crystal & case & method & remark & O-H stretching frequency in the harmonic approximation [1/cm] & interatomic distance of the O–H bond [Å] & Bader net charge on hydrogen [e] \\
\hline
interstitial H in amorphous Ga-Zn oxide (Ga:Zn = 1:2) & charge -1, as a hydroxyl whose O is bonded to Zn at 1.94 Å, Zn at 2.11 Å, with the next O 1.77 Å from H & r2SCAN & a learned potential made the glass; this method's wavenumbers just missed their lab check & 3509 & 0.974 & 0.59 \\
interstitial H in amorphous In-Ga-O with an In/Ga atomic ratio of 2/1 & charge +1, hydroxyl O bonded to In at 2.23 and 2.26 Å, next O at 2.2 Å from H & r2SCAN & a learned potential made the glass; this method's wavenumbers just missed their lab check & 3651 & 0.971 & 0.57 \\
H at an interstitial site in amorphous In-Ga-Zn oxide (In:Ga:Zn = 1:1:4 at. ratio) & q = +1, O–H group with O–Zn = 1.96, 2.01 Å, O–In = 2.36 Å, H···O = 2.08 Å to the next O & r2SCAN & a learned potential made the glass; this method's wavenumbers just missed their lab check & 3455 & 0.980 & 0.59 \\
interstitial H in amorphous In-Ga-O with an In/Ga atomic ratio of 3/1 & +1 charge state, OH with O bonded to In×3 (2.19/2.24/2.48 Å), d(H···O) = 2.14 Å to the next O & r2SCAN & a learned potential made the glass; this method's wavenumbers just missed their lab check & 3504 & 0.979 & 0.59 \\
interstitial H in amorphous InGaZnO4 of low density (4.75 g/cm³) & charge +1, as a hydroxyl whose O is bonded to In at 2.12 Å, In at 2.40 Å, with the next O 1.98 Å from H & r2SCAN & a learned potential made the glass; this method's wavenumbers just missed their lab check & 3482 & 0.979 & 0.60 \\
interstitial H in amorphous In-Ga-Zn oxide (In:Ga:Zn = 1:4:1) & charge -1, as a hydroxyl whose O is bonded to Zn at 2.01 Å, In at 2.16 Å, with the next O 2.35 Å from H & r2SCAN & a learned potential made the glass; this method's wavenumbers just missed their lab check & 3737 & 0.966 & 0.58 \\
interstitial H in amorphous In-Ga-O with an In/Ga atomic ratio of 1/5 & charge -1, hydroxyl O bonded to Ga at 1.82 and 2.05 Å, next O at 1.88 Å from H & r2SCAN & a learned potential made the glass; this method's wavenumbers just missed their lab check & 3464 & 0.980 & 0.63 \\
H at an interstitial site in amorphous In-Ga-Zn oxide (In:Ga:Zn = 3:1:2 at. ratio) & charge +1 (hydroxyl), O–Zn bond length 2.01 Å, O–In 2.18 and 2.36 Å, H to next O 2.26 Å & r2SCAN & a learned potential made the glass; this method's wavenumbers just missed their lab check & 3718 & 0.967 & 0.57 \\
interstitial H in amorphous In-Ga-Zn oxide (In:Ga:Zn = 2:1:2) & charge +1, as a hydroxyl whose O is bonded to Zn at 1.93 Å, Zn at 2.07 Å, In at 2.43 Å, with the next O 1.97 Å from H & r2SCAN & a learned potential made the glass; this method's wavenumbers just missed their lab check & 3495 & 0.979 & 0.61 \\
interstitial H in amorphous In-Zn-O with an In/Zn atomic ratio of 1/2 & -1 charge state, OH with O bonded to Zn×3 (2.04/2.06/2.10 Å), d(H···O) = 2.38 Å to the next O & r2SCAN & a learned potential made the glass; this method's wavenumbers just missed their lab check & 3650 & 0.970 & 0.56 \\
interstitial H in amorphous In-Ga-Zn oxide (In:Ga:Zn = 1:2:1) & charge +1, as a hydroxyl whose O is bonded to Zn at 1.94 Å, Ga at 1.96 Å, Zn at 2.23 Å, with the next O 1.85 Å from H & r2SCAN & a learned potential made the glass; this method's wavenumbers just missed their lab check & 3484 & 0.978 & 0.60 \\
interstitial H in amorphous In-Ga-Zn oxide (In:Ga:Zn = 1:3:2) & charge -1, as a hydroxyl whose O is bonded to Zn at 2.01 Å, Ga at 2.03 Å, with the next O 1.89 Å from H & r2SCAN & a learned potential made the glass; this method's wavenumbers just missed their lab check & 3369 & 0.984 & 0.61 \\
H at an interstitial site in amorphous In-Ga-Zn oxide (In:Ga:Zn = 3:2:1 at. ratio) & charge +1 (hydroxyl), O–Ga bond length 1.95 Å, O–In 2.20 and 2.35 Å, H to next O 1.9 Å & r2SCAN & a learned potential made the glass; this method's wavenumbers just missed their lab check & 3292 & 0.990 & 0.62 \\
interstitial H in amorphous Ga2O3 & charge -1, as a hydroxyl whose O is bonded to Ga at 1.89 Å, Ga at 2.05 Å, with the next O 1.76 Å from H & r2SCAN & a learned potential made the glass; this method's wavenumbers just missed their lab check & 3293 & 0.985 & 0.59 \\
interstitial H in amorphous In-Ga-Zn oxide (In:Ga:Zn = 2:2:1) & charge +1, as a hydroxyl whose O is bonded to Zn at 1.99 Å, In at 2.16 Å, In at 2.51 Å, with the next O 2.17 Å from H & r2SCAN & a learned potential made the glass; this method's wavenumbers just missed their lab check & 3631 & 0.971 & 0.58 \\
interstitial H in amorphous Ga-Zn-O with an Ga/Zn atomic ratio of 1/5 & -1 charge state, OH with O bonded to Zn×3 (1.92/2.03/2.14 Å), d(H···O) = 1.78 Å to the next O & r2SCAN & a learned potential made the glass; this method's wavenumbers just missed their lab check & 3155 & 0.993 & 0.62 \\
H at an interstitial site in amorphous In-Ga-Zn oxide (In:Ga:Zn = 2:1:1 at. ratio) & charge -1 (hydroxyl), O–Ga bond length 1.95 Å, O–Zn 2.08 and 2.10 Å, H to next O 1.74 Å & r2SCAN & a learned potential made the glass; this method's wavenumbers just missed their lab check & 3166 & 0.992 & 0.60 \\
interstitial H in amorphous In-Zn-O with an In/Zn atomic ratio of 1/1 & charge -1, hydroxyl O bonded to In at 2.19 and 2.22 Å, next O at 1.99 Å from H & r2SCAN & a learned potential made the glass; this method's wavenumbers just missed their lab check & 3553 & 0.974 & 0.58 \\
H at an interstitial site in amorphous In-Ga-Zn oxide (In:Ga:Zn = 1:1:2 at. ratio) & charge +1, hydroxyl O bonded to Ga at 1.89 and 1.93 Å, next O at 1.74 Å from H & r2SCAN & a learned potential made the glass; this method's wavenumbers just missed their lab check & 3182 & 0.993 & 0.63 \\
interstitial H in amorphous Ga-Zn oxide (Ga:Zn = 2:1) & charge -1, as a hydroxyl whose O is bonded to Ga at 1.88 Å, Zn at 2.01 Å, with the next O 2.23 Å from H & r2SCAN & a learned potential made the glass; this method's wavenumbers just missed their lab check & 3666 & 0.969 & 0.59 \\
interstitial H in amorphous In-Zn-O with an In/Zn atomic ratio of 2/1 & H in a hydroxyl, charge state q = -1, hydroxyl O attached to Zn at 2.02 Å and to In at 2.17 Å, next O 2.4 Å from this H & r2SCAN & a learned potential made the glass; this method's wavenumbers just missed their lab check & 3762 & 0.965 & 0.55 \\
interstitial H in amorphous In-Ga-O with an In/Ga atomic ratio of 1/2 & H in a hydroxyl, charge state q = -1, hydroxyl O attached to Ga at 1.92 Å and to In at 2.27 Å, next O 1.74 Å from this H & r2SCAN & a learned potential made the glass; this method's wavenumbers just missed their lab check & 3431 & 0.978 & 0.60 \\
interstitial H in amorphous In-Ga oxide (In:Ga = 1:1) & charge -1, as a hydroxyl whose O is bonded to Ga at 2.06 Å, In at 2.25 Å, with the next O 1.88 Å from H & r2SCAN & a learned potential made the glass; this method's wavenumbers just missed their lab check & 3454 & 0.980 & 0.59 \\
interstitial H in amorphous In-Zn oxide (In:Zn = 1:5) & charge +1, as a hydroxyl whose O is bonded to Zn at 2.06 Å, Zn at 2.07 Å, Zn at 2.09 Å, with the next O 2.47 Å from H & r2SCAN & a learned potential made the glass; this method's wavenumbers just missed their lab check & 3668 & 0.970 & 0.56 \\
interstitial H in amorphous In-Ga-Zn oxide (In:Ga:Zn = 2:1:3) & charge -1, as a hydroxyl whose O is bonded to Zn at 2.12 Å, In at 2.24 Å, In at 2.26 Å, with the next O 1.62 Å from H & r2SCAN & a learned potential made the glass; this method's wavenumbers just missed their lab check & 2892 & 1.005 & 0.61 \\
H at an interstitial site in amorphous In-Ga-Zn oxide (In:Ga:Zn = 4:2:3 at. ratio) & H in a hydroxyl, charge state q = +1, hydroxyl O attached to Ga at 1.88 Å and to In at 2.12 Å, next O 1.63 Å from this H & r2SCAN & a learned potential made the glass; this method's wavenumbers just missed their lab check & 2780 & 1.012 & 0.62 \\
H at an interstitial site in amorphous In-Ga-Zn oxide (In:Ga:Zn = 10:1:1 at. ratio) & charge -1 (hydroxyl), O–Zn bond length 2.09 Å, O–In 2.16 and 2.30 Å, H to next O 1.69 Å & r2SCAN & a learned potential made the glass; this method's wavenumbers just missed their lab check & 3230 & 0.987 & 0.61 \\
H at an interstitial site in amorphous In-Sn-Zn oxide (In:Sn:Zn = 3:1:2 at. ratio) & charge -1, hydroxyl O bonded to In at 2.17 and 2.22 Å, next O at 1.53 Å from H & r2SCAN & a learned potential made the glass; this method's wavenumbers just missed their lab check & 2784 & 1.012 & 0.63 \\
interstitial H in amorphous In2O3 & charge -1, as a hydroxyl whose O is bonded to In at 2.19 Å, In at 2.24 Å, In at 2.28 Å, with the next O 1.56 Å from H & r2SCAN & a learned potential made the glass; this method's wavenumbers just missed their lab check & 2937 & 1.004 & 0.61 \\
H at an interstitial site in amorphous In-Ga-Zn oxide (In:Ga:Zn = 3:1:1 at. ratio) & charge -1 (hydroxyl), O–Zn bond length 2.10 Å, O–In 2.21 and 2.30 Å, H to next O 2.17 Å & r2SCAN & a learned potential made the glass; this method's wavenumbers just missed their lab check & 3684 & 0.968 & 0.58 \\
interstitial H in amorphous Ga-Zn-O with an Ga/Zn atomic ratio of 1/1 & H in a hydroxyl, charge state q = +1, hydroxyl O attached to Ga at 1.88 Å and to Zn at 2.02 Å, next O 1.69 Å from this H & r2SCAN & a learned potential made the glass; this method's wavenumbers just missed their lab check & 3132 & 0.994 & 0.60 \\
interstitial H in amorphous Ga-Zn oxide (Ga:Zn = 5:1) & charge -1, as a hydroxyl whose O is bonded to Ga at 1.92 Å, Ga at 2.17 Å, with the next O 1.9 Å from H & r2SCAN & a learned potential made the glass; this method's wavenumbers just missed their lab check & 3633 & 0.970 & 0.59 \\